Task: estimate the RPBE//rev-vdW-DF2 result for N abstraction from N2O* forming NO* and N* on Mo(110) functionalized with 2.3 acac per nm² (1.75 nm² cell, acac: acetylacetonate) (remark: not checked against measurements; the layer rearranges into a higher form than its reference, and a lower one may exist; an adsorbed state may be short-lived; it may split as it lands; the layer has a lower arrangement that the search missed).
Answer: ΔEr (each adsorbed species calculated separately) -1.79 eV

Q: What does r2SCAN ΔSCF on HSE06 geometries give for a Si atom (bonded to 1 H at 1.67 Å, 3 Si at 2.34 Å and 1 Ge at 2.59 Å; bonded to the added H; 7.8 Å into the Si0.75Ge0.25 from the other interface) at interstitial H (charge -1; 7.7 Å into the Si0.75Ge0.25 from the interface) in a stack of pseudomorphic Si on Si0.75Ge0.25(001) (remark: atoms' shifts narrowly missed their lab check; one small model of the interface; the frozen core made Si's shifts 12% too large in test molecules)?
A: The ΔEB(Si 2p) with respect to the mean EB inside the Si0.75Ge0.25 without the defect is -0.42 eV.

Task: estimate the HSE06 hybrid DFT result for an interstitial N atom in ordered Hf0.5Zr0.5O2 in Pc, No. 7 (spin magnetic moments of 1 and 0 μB in charge states +4 and +3, respectively, metastable in charge state +3) (remark: one charge is never the lowest (negative U); an unsure charge correction; such barriers missed their lab check, and real ones can be far lower).
Answer: classical barrier to electron trapping by the defect in charge state +4, from configuration-coordinate curves 1.93 eV

Task: estimate the rev-vdW-DF2 result for the band of the antisymmetric Si-C stretch of CH3 bonded to Si (mixed with the rock of CH3 bonded to Si; 2 modes per cell) at the reacting site after the step O-H* + SiMe3(NMe2) → O-SiMe3* + HNMe2 on dried a-SiO2 surface (strained, exposed Si, 1.4 free OH nm⁻²) (A_cell = 1.5 nm²) (remark: such values missed their lab check in r2SCAN+rVV10; one small patch, and a learned potential made the glass; the product may have lower forms).
Answer: ω_harm (intensity-weighted mean) 676 cm⁻¹

Q: What does HSE06 on r2SCAN geometries give for an O atom (bonded to 1 In, 2 Ga and 1 Zn; 3.62 Å from the defect) at interstitial H (charge +1; as a hydroxyl; nearest metals Zn at 2.4 Å, Zn at 2.4 Å, Zn at 2.5 Å, In at 2.8 Å and Ga at 2.8 Å) in amorphous mixed oxide of indium, gallium and zinc in the atomic proportions 1:3:6 (remark: such values missed their lab check; a learned potential made the glass; includes a lasting rearrangement of the glass)?
A: The electric quadrupole coupling constant C_Q of the O-17 nucleus is 1.94 MHz.

Task: estimate the HSE06 on r2SCAN geometries result for an O atom (bonded to 4 Zn; 3.02 Å from the defect) at an O vacancy (charge 0; the missing O was bonded to 1 Ga and 2 Zn; nearest metals Ga at 1.5 Å, Zn at 1.5 Å, Zn at 2.2 Å, Zn at 3.2 Å and Zn at 3.6 Å) in amorphous gallium zinc oxide with an atomic Ga:Zn ratio of 1:5 (remark: such values missed their lab check; a learned potential made the glass).
Answer: electric quadrupole coupling constant C_Q of the O-17 nucleus 3.99 MHz

Q: What does HSE06 on r2SCAN geometries give for an O atom (of a hydroxyl; neighbours Ga at 1.90 Å (which has 5 O), Ga at 2.04 Å (6 O); H at 1.000 Å; 1.0 Å from the defect) at interstitial H (charge -1; as a hydroxyl; nearest metals Ga at 2.4 Å, Ga at 2.4 Å, Ga at 2.6 Å, Ga at 2.6 Å and Ga at 2.6 Å) in amorphous Ga2O3 (a-Ga2O3) (remark: such values missed their lab check; a learned potential made the glass; metals trap two of the electrons; includes a lasting rearrangement of the glass)?
A: The electric quadrupole coupling constant C_Q of the O-17 nucleus is -3.94 MHz and the electric-field-gradient (EFG) asymmetry η is 0.34.

Task: estimate the r2SCAN meta-GGA result for N on O's site in amorphous InGaZnO4 (at an O site originally bonded to Ga at 1.88 Å, Ga at 1.96 Å, Zn at 2.08 Å, In at 2.28 Å) (remark: a learned potential made the glass; not checked against measurements, and a related check on crystals missed; the RPA puts such levels lower in energy; one site in one model; includes a lasting rearrangement of the glass).
Answer: transition level ε(1-/1+) measured down from the CBM 0.48 eV